GeHfO3 [R3m, rhombohedral]; r2SCAN; volume: 14 Å³ per atom
Cu2MgCl4 [C2]; BEEF-vdW; volume: 24 Å³ per atom
AgCrPd2 [P4/mmm, tetragonal], at p = 16 GPa; HSEsol; net magnetic moment: 0.9 μB per atom
Pd4Cu3Ge [I4/mmm], +2.4% biaxial strain in the (001) plane; PBEsol; volume: 14 Å³ per atom